β-Si<sub>3</sub>N<sub>4</sub>, yttrium dopant on a silicon site, charge -1, defect conc. 1E20 cm-3, w/o free-carrier scattering by PBEsol (partly with r²SCAN force constants) + T-matrix and Boltzmann transport (remark: the same calculation in r2SCAN missed its lab check on dopants that give free carriers; the defect's scattering is probably a little low; this method makes the pure crystal's conductivity far too high) → mean phonon-defect scattering rate (2 THz) 15 ns⁻¹, mean phonon-defect scattering rate (3 THz) 320 ns⁻¹, mean phonon-defect scattering rate (4 THz) 440 ns⁻¹, mean phonon-defect scattering rate (6 THz) 210 ns⁻¹, mean phonon-defect scattering rate (8 THz) 190 ns⁻¹, mean phonon-defect scattering rate (12 THz) 140 ns⁻¹
gaseous HfCpCl3, name: trichloro(cyclopentadienyl)hafnium by ωB97X-D3(BJ) → zero-point energy 2.427 eV